{"formula": "Fe13Ge3", "sg": "Pm-3m, #221", "xc": "GGA-PBEsol", "density of states within about 0.4 eV of the Fermi level [states/eV per atom]": 0.974, "spin polarisation near the Fermi level [%]": -1.11, "largest spin moment on one atom [μB]": 2.478}
{"formula": "Li6PO5Br", "sg": "F-43m, #216", "xc": "r²SCAN", "calculated widest gap near the Fermi level [eV]": 6.152, "calculated gap between filled and empty levels [eV]": 6.152}
{"formula": "NbTeSe", "sg": "Cm, #8", "xc": "vdW-DF3-opt2", "density of states within about 0.4 eV of the Fermi level [states/eV per atom]": 0.776}
{"formula": "SiO2", "sg": "C2, #5", "case": "Sb dopant on a Si site (Sb_Si) (site 4 of 4), 12.5% Sb doping", "xc": "GGA-PBEsol", "net spin moment of the cell [μB]": 1, "largest spin moment on one atom [μB]": 0.204}
{"formula": "ZrGe2O6", "sg": "C2/c", "case": "Sc substituting for Zr, 1 in 4", "xc": "HSE", "net spin moment of the cell [μB]": 1}
{"formula": "RuCo5Al6", "sg": "Cmmm, #65", "xc": "HSE", "calculated band gap [eV]": 0.0}
{"formula": "GeGaSbSe", "sg": "P3m1, #156", "case": "two-dimensional structure, 2-layer slab", "xc": "HSE06+D3", "calculated smallest direct gap [eV]": 1.132, "hole mass (harmonic mean over directions) [m_e]": 0.147}
{"formula": "Zr2VAl3", "sg": "R-3m", "xc": "r2SCAN+D3(BJ)-ATM+SOC", "density of states within about 0.4 eV of the Fermi level [states/eV per atom]": 0.828}